Calculations on the reaction Ru(MeCp)2(g) + 12 NH3(g) → Ru(s) + 12 HCN(g) + 19 H2(g) with CCSD(T) with measured sublimation enthalpies yield a reaction enthalpy at 298 K of 20.51 eV.
Calculations on a substrate-free ZrO2 film 7 cation layers thick, cut parallel to the (011) plane of the monoclinic P21/c crystal (unpassivated) with HSE06 on r2SCAN+rVV10 geometries (remark: not checked against measurements; the k-mesh can miss a band edge) yield an electron affinity (from the bulk band edge, face with the higher vacuum level) of 2.13 eV and an electron affinity (from the bulk band edge, face with the lower vacuum level) of 1.72 eV.
With PBE0-D3(BJ), we obtain for the gas-phase reaction SnEt4 + H2S → SnEt3(SH) + C2H6 a magnitude of the transition state's imaginary frequency of 1111 cm-1, a S-H distance in the transition state (breaking bond) of 1.777 Å, a Sn-C distance in the transition state (breaking bond) of 2.432 Å, a C-H distance in the transition state (forming bond) of 1.342 Å and a Sn-S distance in the transition state (forming bond) of 3.040 Å.
With ωB97M-V/SMD//B3LYP-D4 with 12 explicit outer waters, we obtain for the [RuF5(OH)]²⁻ anion in water (octahedral, S = 1) a total intrinsic atomic orbital charge on the outer waters of -0.41 e.
With HSE06+rVV10 on r2SCAN+rVV10 geometries, we obtain for one Ir atom on free-standing monolayer 1H-MoS2 with two S vacancies, one in each face and as close as they can be (where it lands, in a periodic sheet of 79 atoms) a highest filled level relative to the vacuum (on the atom's side) of -5.98 eV and a lowest empty level relative to the vacuum (on the atom's side) of -4.52 eV.
With transition-state theory with Eckart tunneling on r2SCAN-D4//ωB97X-D3(BJ), we obtain for the insertion channel of the gas-phase SiCl2 + BBr3 reaction leading to BBr2SiBrCl2 (remark: the same calculation in ωB97M-V missed its lab check on rates; overstated, as the saddle lies below the reactants; may be far slower at low pressure) a log10 of the rate constant in cm³ molecule⁻¹ s⁻¹ (100 °C, high-pressure limit) of -13.2, a log10 of the rate constant in cm³ molecule⁻¹ s⁻¹ (200 °C, high-pressure limit) of -13.4, a log10 of the rate constant in cm³ molecule⁻¹ s⁻¹ (300 °C, high-pressure limit) of -13.6 and a log10 of the rate constant in cm³ molecule⁻¹ s⁻¹ (400 °C, high-pressure limit) of -13.7.
Calculations on the etch step (*Ge)GeCl3 + Cl(g) → *Ge• + GeCl4(g) (Cl• breaking the last Ge-Ge back bond; once the site has reacted with 2 Cl2) on Si0.5Ge0.5(100) 2×1 with a single Cl bonded to each dimer atom (site where one germanium atom initially binds three chlorine atoms at 2.17, 2.17 and 2.18 Å and a second germanium at 2.57 Å, in-plane cell area 1.22 nm²) with transition-state theory on HSE06-D3(BJ)//r2SCAN+rVV10 with a CCSD(T) cluster correction (remark: this method missed its lab check on barriers; a lower path may exist; includes the strain of a crowded layer; one random arrangement of the alloy; semilocal DFT tends to lower or remove radicals' barriers) yield a log10 of the rate constant of crossing the barrier in s⁻¹ (from the adsorbed state, 25 °C) of 1.9.
With vdW-DF2, we obtain for MoOCl4 on TiN(111) covered by a full layer of O at the positions the next N atoms would take (intact molecule, surface coverage 1.08 nm^-2) (remark: not checked against measurements; an idealized termination; a bond of the surface opens) an adsorption energy (negative if bound) of -2.24 eV.
Calculations on the reaction Si-O + NH3 → Si-NH2 + H-O of one molecule with one Si-O bond in amorphous silicon oxycarbide with 9% C and no H (modelled as Si42C10O64) (at one 1.67 Å bond picked for a low transition state, with the attacked Si bonded to 4 O, and the leaving O to 2 Si at an angle of 158° to the bond) with r2SCAN on r2SCAN+rVV10 geometries (remark: not checked against measurements; the glass is a bond-switching model; other bonds change too) yield an energy of the molecule beside the bond before it reacts (relative to the free gas and the empty glass) of -0.96 eV.
With binary-encounter-Bethe (BEB) theory on Hartree-Fock orbitals with an ωB97M-V threshold, we obtain for gaseous ScCl3(OH2) (name: aquatrichloroscandium) (remark: not checked against measurements; Hartree-Fock's electronic state may differ from DFT's) an electron-impact ionization rate coefficient (Maxwellian electrons, kT = 2 eV) of 2.4e-16 m³/s, an electron-impact ionization rate coefficient (Maxwellian electrons, kT = 3 eV) of 2.5e-15 m³/s, an electron-impact ionization rate coefficient (Maxwellian electrons, kT = 5 eV) of 1.8e-14 m³/s and an electron-impact ionization rate coefficient (Maxwellian electrons, kT = 10 eV) of 1e-13 m³/s.
With r2SCAN+rVV10, we obtain for the reaction B(CH3)3(g) → B(CH3)2* + CH3* (dissociative adsorption) at two neighbouring atoms of a step's edge (bare C and bare C) on otherwise H-passivated 4H-SiC(0001) surface with bilayer-high steps (surface supercell of 2.62 nm²) (remark: not checked against measurements) an adsorption energy before reaction (negative if bound) of -0.34 eV and a reaction energy (from the separated reactants to the product) of -2.36 eV.
With r2SCAN+rVV10//rev-vdW-DF2, we obtain for Zn(C2H5)F* dissociation to Zn(C2H5)* + F* at the (111) surface of rhodium (remark: this method puts whole depositions too far uphill; the slab's lower magnetic state isn't used) a reaction energy (each species adsorbed separately) of 0.18 eV.